Calculated properties

Within mBEEF, CaYIr$_{4}$ (F$\bar{4}$3m, No. 216) is found to have a formation enthalpy of -0.66 eV atom⁻¹.

Within DFT (PBEsol), Cu$_{3}$AsSe$_{3}$S (R3m, No. 160) is found to have a formation enthalpy of -0.15 eV atom⁻¹.

Within DFT-LDA, YIr$_{2}$Sn (I4/mmm, No. 139) is found to have a formation enthalpy of -0.59 eV atom⁻¹.

Within DFT (PBEsol), Li2RuCl6 (R-3) (remark: doubtful: it includes the strain energy of another functional's geometry) is found to have a formation enthalpy of -1.15 eV atom⁻¹.